Calculated properties

When Co1 P1 Rh1 (P4/nmm, no. 129) is calculated with r2SCAN meta-GGA, the cell length a is 3.514 angstrom, the c lattice constant is 5.709 angstrom, the mass per unit volume is 9.083 g/cc, the mean nearest-neighbour distance is 2.221 angstrom and the minimum interatomic distance is 2.213 angstrom.
When a substitutional B impurity at the Ge site in kesterite-type Cu2ZnGeS4 (1 in 4) is calculated with r2SCAN meta-GGA, the cell length a is 5.256 angstrom, the c lattice constant is 10.39 angstrom, the average nearest-neighbor distance at the 4-coordinate dopant site is 1.966 angstrom and the change in average atomic volume is -3.231 %.
We ran r2SCAN meta-GGA on a substitutional Pd impurity at the Ru site in Ir1 Ru1 Si2 Y1 (I-4m2, no. 119) (20% Pd) and found that its cell length a is 4.096 angstrom, its c lattice constant is 9.815 angstrom, its average nearest-neighbor distance at the 4-coordinate dopant site is 2.459 angstrom and its change in average atomic volume is 0.102 %.
We ran r2SCAN meta-GGA on Ca substituting for La in MgLaPd2Ga (I-4m2) (1 in 5) and found that its cell length a is 4.141 angstrom, its c lattice constant is 11.83 angstrom, its average nearest-neighbor distance at the 8-coordinate dopant site is 3.230 angstrom and its change in average atomic volume is -0.807 %.
We ran r2SCAN meta-GGA on Bi substituting for As in CaGa2As2 (P63/mmc) (3.57% Bi) and found that its cell length a is 3.990 angstrom, its c lattice constant is 16.77 angstrom, its average nearest-neighbor distance at the 3-coordinate dopant site is 2.710 angstrom and its change in average atomic volume is 0.949 %.
We ran r2SCAN meta-GGA on SrNiCu2Ga4 (R-3m) and found that its cell length a is 4.117 angstrom and its c lattice constant is 28.03 angstrom.
We ran r2SCAN meta-GGA on a substitutional Ta impurity at the Ti site (site 1 of 2) in Co3 Ti1 (C2/m, no. 12) (1 in 9) (remark: doubtful) and found that its cell length a is 8.810 angstrom, its lattice constant b is 5.065 angstrom, its c lattice constant is 6.929 angstrom, its average nearest-neighbor distance at the 12-coordinate dopant site is 2.572 angstrom and its change in average atomic volume is 0.216 %.
We ran r2SCAN meta-GGA on As substituting for Ge in Ca3ZnAl3Ge2 (P31m) (1 in 6) and found that its cell length a is 7.066 angstrom, its c lattice constant is 4.336 angstrom, its average nearest-neighbor distance at the 9-coordinate dopant site is 2.961 angstrom and its change in average atomic volume is 0.149 %.
We ran r2SCAN meta-GGA on Li2 O4 Si1 Sr1 (I-42m, no. 121) and found that its cell length a is 5.169 angstrom and its c lattice constant is 6.675 angstrom.
We ran r2SCAN meta-GGA on a substitutional Sn impurity at the Sb site (4-fold site) in Ba3 Cu2 Mg2 Sb4 (P-3m1, no. 164) (1 in 16) and found that its cell length a is 4.672 angstrom, its c lattice constant is 17.84 angstrom, its average nearest-neighbor distance at the 4-coordinate dopant site is 2.860 angstrom and its change in average atomic volume is 0.112 %.
When H substituting for O (site 2 of 3) in Ag6Mo2O7F3Cl (P3m1) (1 in 14) is calculated with r2SCAN meta-GGA, the cell length a is 7.429 angstrom, the c lattice constant is 5.841 angstrom, the average distance from the dopant site to its nearest neighbor is 1.797 angstrom and the change in average atomic volume is -0.821 %.
When Se (Pm-3m) is measured, a = 2.97 Å (α'-Se cubic). We ran r2SCAN meta-GGA on Se (Pm-3m) and found that its cell length a is 2.814 angstrom.
When Cr2MnZnF8 (C2/m) is calculated with HSE06 hybrid DFT (remark: not the ground state), the cell length a is 6.901 angstrom, the lattice constant b is 6.657 angstrom and the c lattice constant is 6.728 angstrom.
We ran r2SCAN meta-GGA on Bi substituting for Sn in Ag2HgSnS2Se2 (Fmm2) (1 in 4) and found that its cell length a is 8.275 angstrom, its lattice constant b is 8.491 angstrom, its c lattice constant is 12.17 angstrom, its average nearest-neighbor distance at the 4-coordinate dopant site is 2.682 angstrom and its change in average atomic volume is 1.244 %.
When Ca substituting for Gd in Gd2Ti2O7 (Fd-3m) (1 in 8) is calculated with DFT (PBEsol), the cell length a is 10.12 angstrom, the average nearest-neighbor distance at the 2-coordinate dopant site is 2.190 angstrom and the change in average atomic volume is -0.023 %.
When Ba1 H1 O2 V1 (P4/mmm, no. 123) is calculated with r2SCAN meta-GGA, the cell length a is 4.005 angstrom and the c lattice constant is 3.895 angstrom.